Calculated properties

HSE06 predicts that a neutral C interstitial in Hf6TiC7 [R-3m] (42-atom cell, from the pure elements) (remark: doubtful: it includes the strain energy of another functional's geometry) has a defect formation energy of 2.61 eV.
PBEsol predicts that a v_{Ta}⁰ center in cubic TaVRuAl [No. 216] (32-atom cell, from the pure elements) has a defect formation energy of 2.78 eV.
HSE06 gives a V_{Sn}⁰ center in monoclinic Cd2Sn2PSb3 [No. 5] (32-atom cell, from the pure elements) (remark: doubtful: it includes the strain energy of another functional's geometry) a defect formation energy of 1.06 eV.
MS1 predicts that a V_{Pd}⁰ center (12-fold site) in tetragonal TaPd5Al [No. 123] (28-atom cell, from the pure elements) (remark: doubtful: it includes the strain energy of another functional's geometry) has a defect formation energy of 2.31 eV.